DFT results

crystal	system	method	remark	result
H-terminated Si(001)-(2×1) under +1.5% biaxial strain	reaction PH3(g) + H* → PH2* + H2(g) (exchange with a surface group; the two bonds swap partners) at a surface Si atom, surface supercell of 2.44 nm²	transition-state theory on rev-vdW-DF2//r2SCAN+rVV10	not checked against measurements	base-10 logarithm of the per-site rate (s⁻¹, per free site) of barrier crossing from the gas at 1 Torr and 400 °C -10.8; base-10 logarithm of the per-site rate (s⁻¹, per free site) of barrier crossing from the gas at 1 Torr and 600 °C -7.6; base-10 logarithm of the per-site rate (s⁻¹, per free site) of barrier crossing from the gas at 1 Torr and 800 °C -5.5; base-10 logarithm of the per-site rate (s⁻¹, per free site) of barrier crossing from the gas at 1 Torr and 1000 °C -4.1; log10 k_ads→TS (k in s⁻¹) at 400 °C -2.7
single-silanol-terminated (101) surface of α-cristobalite SiO2 with a hydroxyl density of 4.9 nm⁻²	etch step (*NH)(*O)2SiF + HF(g) → (*NH)(*O)SiF2 + *OH (HF breaking the Si-O back bond; NH in place of one of the site's O neighbours), in-plane cell area of 1.63 nm²	transition-state theory on HSE06-D3(BJ)//r2SCAN+rVV10	r2SCAN+rVV10 missed its lab check on barriers	log10 reaction rate (s⁻¹ per free site, from gas, 1 Torr, 25 °C) -13.7; log10 reaction rate (s⁻¹ per free site, from gas, 1 Torr, 250 °C) -6.9; log10 reaction rate (s⁻¹ per free site, from gas, 1 Torr, 600 °C) -3.2; log10 of the elementary-step rate constant in s⁻¹ from the adsorbed state at T = 25 °C -13.6; log10 of the elementary-step rate constant in s⁻¹ from the adsorbed state at T = 250 °C -2.6; log10 of the elementary-step rate constant in s⁻¹ from the adsorbed state at T = 600 °C 3.2